RbMgSbI6 in P312 by AM05 => mean electron mass 1.51 electron masses
Ruddlesden-Popper strontium orthotitanate in #139, biaxially strained by +1% in the (110) plane by DSH => calculated smallest direct gap 4.912 eV
MgScRh in #107 by PET-OMat-S (machine-learned potential) => bulk modulus 73 GPa
Pb2HgSn3Se6 in C2/m by MACE-MPA-0 (machine-learned potential) => volume 28.7 Å³ per atom
CaAl2Te4 in #97 by B1WC => calculated band gap 2.20 eV
Ac4AsPH4Br2 in #12 by r²SCAN+D3(BJ)-ATM (remark: doubtful: it includes the strain energy of another functional's geometry) => energy of formation -1.50 eV per atom
InGaAl2Sb3As in #8 by DFT (r2SCAN) => mean electron mass 0.15 electron masses
Ta2NiAl3 in #166 by hybrid DFT (HSE06) => calculated band gap 0.00 eV
Pd2PtTe6 in #148 by PET-OMAD-S (machine-learned potential) => bulk modulus 77 GPa
SrZnCdF6 in #149, biaxially strained by +1% in the (0001) plane by CHGNet 0.3.0 (machine-learned potential) => energy relative to the unstrained cell 0.640 meV/atom, mean in-plane stress, positive in tension 0.625 GPa
MnZn3Se4 in #215 by hybrid DFT (HSE06) => volume 24.4 Å³ per atom
BaAs2InS4 in #23 by hybrid DFT (HSE06) => calculated band gap 0.00 eV